{"formula": "C2N2S2Se", "sg": "Pnma", "case": "1.5 GPa", "xc": "rVV10", "computed direct gap E_g,dir [eV]": 1.946}